Computed values

SevenNet-l3i5 (machine-learned potential) predicts that NbMoSn4 (I4/mcm) has a formation energy of -0.01 eV/atom.

rev-vdW-DF2 predicts that a nanosheet of LaOAt (P4/nmm) (layer count 1) has a formation energy of -2.89 eV/atom.

r2SCAN+rVV10 gives La2Ni3Ge (P-6m2) a formation energy of -0.49 eV/atom.

rev-vdW-DF2 gives Lu5SbTeO12 (P1) a formation energy of -2.97 eV/atom.

r2SCAN+D3(BJ)-ATM predicts that Ti4InSbN2 (P-6m2) (remark: doubtful: it includes the strain energy of another functional's geometry) has a formation energy of -1.20 eV/atom.

SOGGA gives WTi2SiC4 (P3m1) (remark: doubtful: it includes the strain energy of another functional's geometry) a formation energy of 0.11 eV/atom.

optPBE-vdW gives NiIn3AuAg (I4/mmm) (remark: doubtful: it includes the strain energy of another functional's geometry) a formation energy of 0.03 eV/atom.

PBEsol gives GdPd2Ga2Si (Cmmm) a formation energy of -0.77 eV/atom.